With MS1, we obtain for an Ag_{In} center in Pt9ZnIn2 (P4/mmm, #123) (1 in 4) a density of states within about 0.4 eV of the Fermi level of 0.762 states/eV per atom.

Calculations on the (11-20) surface of YScCS (R3m) (7.1 Å film) with EV93 yield a theoretical band gap of 0.92 eV.

Calculations on a (0 0 1) slab of MgYRh (Pnma, #62) (12.7 Å film) with PBEsol yield a theoretical band gap of 0.00 eV.

With PBEsol, we obtain for a neutral Co vacancy in CaCoPdGe2 (I-4m2) (25-atom cell) a density of states within about 0.4 eV of the Fermi level of 0.611 states/eV per atom, a spin polarisation near the Fermi level of 0.83 %, a net spin moment of the cell of 0.652 μB and a largest spin moment on one atom of 0.165 μB.

With mBEEF, we obtain for a Cu_{Fe} center in NpFe2Si2 (I4/mmm, #139) (1 in 10) (remark: doubtful: the cells may be in different spin or electronic states, so their differences needn't come from the stated change) a density of states within about 0.4 eV of the Fermi level of 0.941 states/eV per atom, a spin polarisation near the Fermi level of 35.59 %, a net spin moment of the cell of 12.64 μB and a largest spin moment on one atom of 3.223 μB.

Calculations on Sc2S3 (P-3m1) with HSE06+D3 yield a theoretical band gap of 2.62 eV. As measured, Sc2S3 (Fddd) has a band gap of 2.78 eV.

Calculations on a V_{C}× center in K2MgC2O6 (R-3m, #166) (44-atom cell) with HSE06 yield a theoretical widest gap near the Fermi level of 2.238 eV, a theoretical gap between filled and empty levels of 0.739 eV, a net spin moment of the cell of 4 μB and a largest spin moment on one atom of 1.114 μB.

With HSE06, we obtain for a (10-10) slab of InTeS2 (R-3m, #166) (6.5 Å film) a work function of 5.27 eV.